The (100) surface of AcScS3 (Pnma) (slab: large) was studied in the study of adsorption in HSE06 (starting from r2SCAN+rVV10's structures), where its ΔE_ads(CO) at the HSE06 level equals -0.42 eV. The (100) surface of AgBi5Ta4O18 (silver bismuth tantalum oxide) (Pmc21) (slab: large) was studied in the study of adsorption in HSE06 (starting from r2SCAN's structures), where its ΔE_ads(CO) at the HSE06 level equals -0.88 eV.